Simulation summary

Crystal & Case & Method & Remark & ¹⁷O C_Q [MHz] & EFG asymmetry parameter η \\
\hline
low-density amorphous structure of InGaZnO₄ at 5.53 grams per cubic centimetre & O atom (bonded to 2 In and 1 Zn; 3.20 Å from the defect) at an O vacancy (charge 0; the missing O was bonded to 4 In; nearest metals In at 2.0 Å, In at 2.1 Å, In at 2.5 Å, In at 2.5 Å and Ga at 3.5 Å) & DFT-r2SCAN & such values missed their lab check; a learned potential made the glass & 4.91 & 0.25 \\